Calculated properties

Task: estimate the DFT-r2SCAN result for copper beryllium aluminum boride (CuBe₂AlB₂) (P4̄m2).
Answer: E_f 0.09 eV atom⁻¹

Experiment gives ZrS2 (P-3m1) a formation enthalpy of -135.3 kcal/mol, or -1.956 eV/atom (298 K).
Q: What does r2SCAN+rVV10 give for 1T-zirconium disulfide?
A: The E_f is -1.80 eV atom⁻¹.

Q: What does DFT-r2SCAN give for TiNd₂O₂Se₃ (C2/m)?
A: The E_f is -2.60 eV atom⁻¹.

Task: estimate the r2SCAN+rVV10 result for indium selenide (In₃Se₄) (R3̄m).
Answer: E_f -0.66 eV atom⁻¹

Q: What does HSE06+D3 give for silver mercury gallium telluride (AgHgGaTe₃) (C222₁)?
A: The E_f is -0.27 eV atom⁻¹.

Task: estimate the DFT-r2SCAN result for Mg2TiSiO6 (R-3).
Answer: E_f -3.06 eV atom⁻¹

Q: What does r2SCAN+rVV10 give for Sn₄AgTe₄I (I4/m)?
A: The E_f is -0.26 eV atom⁻¹.

Task: estimate the r2SCAN+rVV10 result for BaAuInBi intermetallic (Cmcm).
Answer: E_f -0.70 eV atom⁻¹

Q: What does r2SCAN+rVV10 give for TaBa₂O₃N (Immm)?
A: The E_f is -2.78 eV atom⁻¹.

Experiment gives GaN (P63mc) a formation enthalpy of -37.7 kcal/mol (standard heat of formation extracted from N2 equilibrium pressure curve, equilibrium N2 pressure).
Q: What does DFT-r2SCAN give for wurtzite gallium nitride (P6₃mc)?
A: The E_f is -0.65 eV atom⁻¹.

When Na2Fe2O4 (phase not stated) is measured, the formation enthalpy is -1330.5 kJ/mol, or -1.7237 eV/atom (298 K).
Q: What does r2SCAN+U give for NaFeO₂ (sodium ferrite) (Fd3̄m)?
A: The E_f is -1.77 eV atom⁻¹.

Q: What does DFT-r2SCAN give for Bi (bismuth) (Fm3̄m)?
A: The E_f is 0.31 eV atom⁻¹.

Task: estimate the r2SCAN+rVV10 result for TlNdSe2 (R-3m).
Answer: E_f -1.58 eV atom⁻¹

In experiments on ZrO2 (phase not stated), the formation enthalpy is -1096.7 kJ/mol.
Task: estimate the r2SCAN+rVV10 result for ZrO₂ (zirconia) (Pnma).
Answer: E_f -3.77 eV atom⁻¹

Task: estimate the DFT-HSE06 result for KTaWN4 (I-4).
Answer: E_f -0.67 eV atom⁻¹

Q: What does DFT-r2SCAN give for TlSb₃O₄I₂ (Amm2)?
A: The E_f is -1.05 eV atom⁻¹.